## non-crystalline In–Ga–Zn oxide with [In]:[Ga]:[Zn] = 1:3:2, O atom (bonded to 2 In and 2 Ga; 3.33 Å from the defect) at an O vacancy (charge +2; the missing O was bonded to 1 In and 2 Ga; nearest metals In at 2.2 Å, Ga at 2.4 Å, Ga at 2.8 Å, Ga at 2.9 Å and Zn at 3.0 Å)
LAK on r2SCAN geometries results
remark: such values missed their lab check; a learned potential made the glass
quadrupole coupling C_Q of ¹⁷O: 2.96 MHz

## amorphous ternary oxide containing gallium and zinc in a mole ratio of 1 to 1, O atom (bonded to 2 Ga and 1 Zn; 2.96 Å from the defect) at interstitial H (charge +1; as a hydroxyl; nearest metals Ga at 2.4 Å, Zn at 2.6 Å, Ga at 3.2 Å, Zn at 3.4 Å and Zn at 3.6 Å)
DFT-r2SCAN results
remark: such values missed their lab check; a learned potential made the glass; includes a lasting rearrangement of the glass
quadrupole coupling C_Q of ¹⁷O: 5.18 MHz
field-gradient asymmetry η: 0.07

## amorphous Ga₂O₃ (a-Ga₂O₃), O atom (bonded to 3 Ga; 3.26 Å from the defect) at interstitial H (charge +1; as a hydroxyl; nearest metals Ga at 2.4 Å, Ga at 2.5 Å, Ga at 3.0 Å, Ga at 3.1 Å and Ga at 3.2 Å)
DFT-r2SCAN results
remark: such values missed their lab check; a learned potential made the glass
quadrupole coupling C_Q of ¹⁷O: 5.16 MHz
field-gradient asymmetry η: 0.57

## amorphous InGaZnO₄ generated with a cooling rate of 3 K/ps, O atom (bonded to 1 In, 1 Ga and 1 Zn; 3.83 Å from the defect) at an O vacancy with one H 3.7 Å away (charge -1; as H on metal; the missing O was bonded to 1 In, 1 Ga and 2 Zn; the metals nearest to the vacant site are Ga at 1.2 Å, Ga at 1.7 Å, Ga at 2.8 Å, Zn at 3.0 Å and In at 3.3 Å)
HSE06 on r2SCAN geometries results
remark: such values missed their lab check; a learned potential made the glass; it may ionize in a larger cell; metals trap two of the electrons, and in HSE06 such forms are almost never as stable as charge +1
quadrupole coupling C_Q of ¹⁷O: 5.24 MHz

## amorphous In-Ga-Zn oxide (In:Ga:Zn = 3:1:1), O atom (bonded to 3 In and 1 Zn at 2.10 to 2.24 Å), defect-free, quenched sample 5
LAK on r2SCAN geometries results
remark: such values missed their lab check; a learned potential made the glass
quadrupole coupling C_Q of ¹⁷O: -1.75 MHz

## non-crystalline In–Ga–Zn oxide with [In]:[Ga]:[Zn] = 2:1:3, O atom (bonded to 2 In and 2 Zn; 2.79 Å from the defect) at an O vacancy holding one H (charge -1; as H on metal; the missing O was bonded to 2 In, 1 Ga and 1 Zn; nearest metals In at 2.0 Å, In at 2.2 Å, Zn at 2.5 Å, Ga at 3.0 Å and Zn at 3.1 Å)
HSE06 on r2SCAN geometries results
remark: such values missed their lab check; a learned potential made the glass; metals trap two of the electrons, and in HSE06 such forms are almost never as stable as charge +1; the sign means little, as η is near 1
quadrupole coupling C_Q of ¹⁷O: 2.11 MHz

## amorphous ternary oxide containing indium and gallium in a mole ratio of 3 to 1, O atom (bonded to 2 In and 2 Ga; 2.93 Å from the defect) at an O vacancy with one H 2.6 Å away (charge -1; as H on metal; the missing O was bonded to 3 In; the metals nearest to the vacant site are In at 1.6 Å, In at 2.2 Å, In at 2.5 Å, In at 2.8 Å and Ga at 3.0 Å)
DFT-r2SCAN results
remark: such values missed their lab check; a learned potential made the glass; it may ionize in a larger cell; metals trap two of the electrons, and in HSE06 such forms are almost never as stable as charge +1
quadrupole coupling C_Q of ¹⁷O: 3.26 MHz
field-gradient asymmetry η: 0.41

## non-crystalline In–Ga–Zn oxide with [In]:[Ga]:[Zn] = 1:3:6, O atom (bonded to 4 Zn; 3.69 Å from the defect) at an O vacancy (charge +2; the missing O was bonded to 1 Ga and 2 Zn; nearest metals Zn at 1.8 Å, Ga at 2.4 Å, Zn at 2.5 Å, Zn at 2.7 Å and Ga at 2.8 Å)
HSE06 on r2SCAN geometries results
remark: such values missed their lab check; a learned potential made the glass; includes a lasting rearrangement of the glass
quadrupole coupling C_Q of ¹⁷O: 2.27 MHz

## amorphous ternary oxide containing indium and zinc in a mole ratio of 1 to 5, O atom (bonded to 1 In and 3 Zn; 3.28 Å from the defect) at interstitial H (charge +1; as a hydroxyl; nearest metals Zn at 2.3 Å, Zn at 2.3 Å, Zn at 2.6 Å, Zn at 2.6 Å and Zn at 2.7 Å)
LAK on r2SCAN geometries results
remark: such values missed their lab check; a learned potential made the glass
quadrupole coupling C_Q of ¹⁷O: -2.81 MHz

## non-crystalline In–Ga–Zn oxide with [In]:[Ga]:[Zn] = 2:3:1, O atom (bonded to 1 In and 2 Ga; 2.71 Å from the defect) at interstitial H (charge +1; as a hydroxyl; nearest metals Ga at 2.5 Å, In at 2.6 Å, Ga at 2.7 Å, In at 2.9 Å and Ga at 2.9 Å)
DFT-r2SCAN results
remark: such values missed their lab check; a learned potential made the glass
quadrupole coupling C_Q of ¹⁷O: 5.26 MHz
field-gradient asymmetry η: 0.54

## amorphous ternary oxide containing indium and zinc in a mole ratio of 1 to 1, O atom (bonded to 3 In; 2.43 Å from the defect) at an O vacancy (charge +2; the missing O was bonded to 4 In; nearest metals In at 2.6 Å, In at 2.7 Å, In at 2.7 Å, In at 2.8 Å and Zn at 3.4 Å)
DFT-r2SCAN results
remark: such values missed their lab check; a learned potential made the glass; includes a lasting rearrangement of the glass; the sign means little, as η is near 1
quadrupole coupling C_Q of ¹⁷O: 5.50 MHz
field-gradient asymmetry η: 0.98

## amorphous ternary oxide containing indium and zinc in a mole ratio of 1 to 2, O atom (bonded to 2 In and 2 Zn; 2.69 Å from the defect) at an O vacancy with two H 4.1 and 4.2 Å away (charge 0; as two H on metals; the missing O was bonded to 4 In; the metals nearest to the vacant site are In at 2.3 Å, In at 2.6 Å, In at 2.6 Å, In at 2.8 Å and Zn at 3.0 Å)
DFT-r2SCAN results
remark: such values missed their lab check; a learned potential made the glass
quadrupole coupling C_Q of ¹⁷O: 3.55 MHz
field-gradient asymmetry η: 0.64